[r2SCAN] HoMn2Ge2 (I4/mmm): Ge 4p orbital occupancy per atom = 3.3, occupied Ge 4p band centre relative to EF = -3.43 eV
[r2SCAN] Li2NpSe3 (Cmmm): Np 6d orbital occupancy per atom = 2.3, Np 5f orbital occupancy per atom = 4.0, centre of gravity of the occupied Np 5f states with respect to the top of the valence band = -1.07 eV, Se 4p orbital occupancy per atom = 4.7, centre of gravity of the occupied Se 4p states with respect to the top of the valence band = -2.08 eV
[r2SCAN+U] Ca2ScCrO6 (P21/c): Sc 3d orbital occupancy per atom = 1.3, centre of gravity of the occupied Sc 3d states with respect to the top of the valence band = -3.10 eV, Cr 3d orbital occupancy per atom = 3.9, centre of gravity of the occupied Cr 3d states with respect to the top of the valence band = -4.04 eV, O 2p orbital occupancy per atom = 5.0, centre of gravity of the occupied O 2p states with respect to the top of the valence band = -2.60 eV
[r2SCAN+rVV10] Rb2AuBr5 (I4mm): Rb 4p orbital occupancy per atom = 6.0, centre of gravity of the occupied Rb 4p states with respect to the top of the valence band = -10.02 eV, Au 5d orbital occupancy per atom = 9.3, centre of gravity of the occupied Au 5d states with respect to the top of the valence band = -3.90 eV, Br 4p orbital occupancy per atom = 5.4, centre of gravity of the occupied Br 4p states with respect to the top of the valence band = -2.02 eV
[r2SCAN] SrRhPdSn2 (I-4m2): Rh 4d orbital occupancy per atom = 8.6, occupied Rh 4d band centre relative to EF = -2.23 eV, Pd 4d orbital occupancy per atom = 9.4, occupied Pd 4d band centre relative to EF = -3.36 eV, Sn 5s orbital occupancy per atom = 1.5, occupied Sn 5s band centre relative to EF = -7.74 eV
[r2SCAN+rVV10] stannite-type Cu2CdGeTe4: Ge 4p orbital occupancy per atom = 2.4, Te 5s orbital occupancy per atom = 1.8, centre of gravity of the occupied Te 5s states with respect to the top of the valence band = -11.76 eV, Te 5p orbital occupancy per atom = 4.6, centre of gravity of the occupied Te 5p states with respect to the top of the valence band = -3.28 eV
[r2SCAN] LaNiSb3 (Pbcm): La 5d orbital occupancy per atom = 2.2, occupied La 5d band centre relative to EF = -2.71 eV, La 4f orbital occupancy per atom = 0.2, occupied La 4f band centre relative to EF = -1.57 eV, Ni 3d orbital occupancy per atom = 8.9, occupied Ni 3d band centre relative to EF = -2.16 eV
[r2SCAN] Ca2Au3GaGe4 (P-4m2): Au 5d orbital occupancy per atom = 9.6, occupied Au 5d band centre relative to EF = -5.41 eV, Ga 4s orbital occupancy per atom = 1.2, occupied Ga 4s band centre relative to EF = -6.92 eV, Ga 4p orbital occupancy per atom = 2.2, occupied Ga 4p band centre relative to EF = -4.71 eV
[r2SCAN] La4Ni2N (C2/m): La 5d orbital occupancy per atom = 2.1, occupied La 5d band centre relative to EF = -1.85 eV, La 4f orbital occupancy per atom = 0.2, occupied La 4f band centre relative to EF = -1.73 eV, Ni 3d orbital occupancy per atom = 8.8, occupied Ni 3d band centre relative to EF = -1.86 eV
[r2SCAN] FeRu4ZnGa2 (P4/mmm): Ga 4s orbital occupancy per atom = 1.1, occupied Ga 4s band centre relative to EF = -7.34 eV, Ga 4p orbital occupancy per atom = 2.3, occupied Ga 4p band centre relative to EF = -3.73 eV
[r2SCAN+rVV10] LaBi5O9 (Cm): La 5d orbital occupancy per atom = 1.1, centre of gravity of the occupied La 5d states with respect to the top of the valence band = -3.20 eV, La 4f orbital occupancy per atom = 0.2, centre of gravity of the occupied La 4f states with respect to the top of the valence band = -2.07 eV, Bi 6s orbital occupancy per atom = 1.7, centre of gravity of the occupied Bi 6s states with respect to the top of the valence band = -8.71 eV
[r2SCAN+U] 1212-type TlSr2YCu2O7: Tl 6s orbital occupancy per atom = 1.0, centre of gravity of the occupied Tl 6s states with respect to the top of the valence band = -5.49 eV, Tl 6p orbital occupancy per atom = 0.8, centre of gravity of the occupied Tl 6p states with respect to the top of the valence band = -2.68 eV, Y 4d orbital occupancy per atom = 1.2, centre of gravity of the occupied Y 4d states with respect to the top of the valence band = -3.53 eV